Calculated properties

[DFT (PBEsol)] trigonal ordered Cs0.5Rb1.5NaP (space group P3m1, trigonal): ΔH_f = -0.2 eV atom⁻¹
[hybrid DFT (HSE06)] orthorhombic TiV2Si6 (space group C222, orthorhombic) (remark: doubtful: it includes the strain energy of another functional's geometry): ΔH_f = -0.5 eV atom⁻¹
[DFT (r2SCAN)] tetragonal MgTaRh2 (space group P4/mmm, tetragonal): ΔH_f = -0.6 eV atom⁻¹
[DFT (r2SCAN)] cubic ordered Sr0.5Ca0.5Cd (space group Fm-3m, cubic): ΔH_f = -0.3 eV atom⁻¹
[DFT (r2SCAN)] hexagonal Y2Cu2Te (space group P-6m2, hexagonal): ΔH_f = -0.8 eV atom⁻¹
[PET-OMAD-S (machine-learned potential)] tetragonal B4P2BiSb (space group P-4m2, tetragonal): ΔH_f = 0.2 eV atom⁻¹
[r²SCAN+SOC] tetragonal Ta5Ru3 (space group P4/mmm, tetragonal) (remark: doubtful: it includes the strain energy of another functional's geometry): ΔH_f = -0.3 eV atom⁻¹
[RPA@r²SCAN] TiPtSi (space group P63mc): ΔH_f = -0.9 eV atom⁻¹